Simulation summary

r2SCAN gives Na3HO [R3c] a crystallographic density D_x of 1.82 g/cm^3, an E_hull (compound itself excluded from the hull) of 48 meV/atom and an atomization energy per atom of 2.57 eV atom⁻¹.
r2SCAN predicts that CuLiSn2 [P-3m1] has a crystallographic density D_x of 6.04 g/cm^3, an atomization energy per atom of 3.11 eV atom⁻¹ and a total DOS at the Fermi energy of 0.313 per eV per atom.
r2SCAN predicts that Al4LiRu3 [P4/mmm] has a crystallographic density D_x of 6.33 g/cm^3, an E_hull (compound itself excluded from the hull) of 55 meV/atom, an atomization energy per atom of 4.96 eV atom⁻¹ and a total DOS at the Fermi energy of 0.52 per eV per atom.
r2SCAN gives BiHRb2 [Pnma] a crystallographic density D_x of 3.57 g/cm^3 and an E_hull (compound itself excluded from the hull) of 16 meV/atom.
r²SCAN+rVV10 predicts that AgBaClTe [P4/nmm] has a crystallographic density D_x of 5.92 g/cm^3, an E_hull (compound itself excluded from the hull) of 2 meV/atom and an atomization energy per atom of 4.01 eV atom⁻¹.
r2SCAN gives Cs2F6Ge [P-3m1] a crystallographic density D_x of 4.61 g/cm^3, an E_hull (compound itself excluded from the hull) of 6 meV/atom and an atomization energy per atom of 4.18 eV atom⁻¹. In the lab, Cs2F6Ge (Fm-3m) shows a density of 4.1 g/cm³ (298 K).
r²SCAN+rVV10 gives CaI2 [P-3m1] a crystallographic density D_x of 4.05 g/cm^3, an E_hull (compound itself excluded from the hull) of -704 meV/atom and an atomization energy per atom of 3.56 eV atom⁻¹. Experimentally, it has a density of 3.96 g/cm³ (hexagonal) and a cohesive energy of 221.3 kcal/mol.
r2SCAN gives Bi2ClLaO4 [R-3m] a crystallographic density D_x of 7.48 g/cm^3, an E_hull (compound itself excluded from the hull) of 32 meV/atom and an atomization energy per atom of 4.77 eV atom⁻¹.